Crystal, Space group, System, experiment, Theory, Result
Hf3Ta2Se8Te2, P3m1, -, -, GGA-PBE, calculated band gap 0.00 eV
ordered InSb₀.₇₅As₀.₂₅, Amm2, -, -, MACE-MPA-0 (machine-learned potential), volume 34.5 Å³/atom
beryllium magnesium oxide (Be₃MgO₄), I4̄2m, -1% (100) biaxial strain, -, r²SCAN, volume 7.8 Å³/atom
thallium nickel zirconium telluride (Tl₂NiZrTe₄), I4̄2m, -, -, r²SCAN, largest spin moment on one atom 1.140 μB
MgMnCo₂Ag₂ intermetallic, P2₁/m, -, -, GGA-PBEsol, volume 13.9 Å³/atom
Li₂TlIn intermetallic, F4̄3m, -, -, AM05, calculated band gap 0.00 eV
cubic double perovskite Ba₂ScTaO₆, -, -, -, r²SCAN, hole mass (harmonic mean over directions) 1.299 m_e
3R-MoSe₂, -, +0.75% (0001) biaxial strain, -, PBE+D3(BJ), strain normal to the (0001) plane -0.466 %
Mo₂Ru₃ intermetallic, P3̄m1, pressure: 2.5 GPa, -, r²SCAN, change in volume -0.836 %
rubidium iodide (RbI), P6₃/mmc, "P = 1 GPa, initial space group P63/mmc", RbI (Fm-3m) at ambient pressure: density = 3.59 g/cm³, GGA-PBE, lattice constant a 5.004 Å; lattice constant c 8.897 Å; density 3.656 g/cm³; mean distance to the nearest neighbour 3.646 Å; shortest distance from Rb to another atom 3.646 Å
orthorhombic Bi₂Se₃, Pnma, -, "Bi2Se3 (trigonal, R-3m): electron mass = 0.15 m_e (density-of-states)", GGA-PBE, mean electron mass 0.27 m_e
iridium telluride (IrTe₂), C2/m, -1% (001) biaxial strain, -, PW91, "density of states within about 0.2 eV of the Fermi level 0.258 states/eV per atom; energy relative to the unstrained cell 2.576 meV/atom; mean in-plane stress, positive in tension -1.661 GPa"